[transition-state theory on rev-vdW-DF2 with r²SCAN+rVV10's prefactor] one Fe adatom on 4H-polytype SiC(0001) with every top Si capped by one H (remark: the same calculation in r2SCAN+rVV10 missed its lab check on barriers): hopping rate per path in the easiest direction at 25 °C = 2.9 s⁻¹, hopping rate per path in the easiest direction at 100 °C = 910 s⁻¹, hopping rate per path in the easiest direction at 250 °C = 650000 s⁻¹, hopping rate per path in the easiest direction at 400 °C = 2.5e+07 s⁻¹
[LAK on r²SCAN geometries] amorphous In-Ga-Zn-O (In:Ga:Zn = 1:4:1), O atom (bonded to 1 In and 2 Ga; 3.50 Å from the defect) at interstitial H (charge -1; as a hydroxyl; nearest metals Ga at 2.4 Å, Ga at 2.5 Å, In at 2.5 Å, Ga at 3.3 Å and Ga at 3.5 Å) (remark: such values missed their lab check; a learned potential made the glass; the structure isn't a minimum in HSE06; metals trap two of the electrons, and in HSE06 such forms are almost never as stable as charge +1; includes a lasting rearrangement of the glass): ¹⁷O NMR quadrupolar coupling parameter C_Q = 5.02 MHz
[PBEsol] Cu substituting for Ta at the (10-12) twin boundary in WC-type TaN, one solute atom per 0.69 nm² (remark: not checked against measurements): lowest segregation energy, referenced to a substitutional site in bulk TaN (negative values favour segregation) = -1.50 eV
[PBEsol + spin-orbit coupling + Landauer transport] fcc Ir asymmetric 52.2° Σ75 GB (3 -4 0)/(2 -11 10) with N segregation, lowest arrangement found, 3.61 solute atoms per nm² (remark: the same calculation in r2SCAN missed its lab check on pure metals' clean boundaries; the solute changed the boundary's structure): solute-induced increase in specific grain boundary resistance = 0.119 fΩ m², specific resistance (resistance × area) = 0.731 fΩ m², mean electron reflectivity seen from the (3 -4 0) grain = 58.8 %, mean electron reflectivity seen from the (2 -11 10) grain = 58.3 %, specific Landauer conductance (per unit area) = 0.8012 ×10¹⁵ S/m²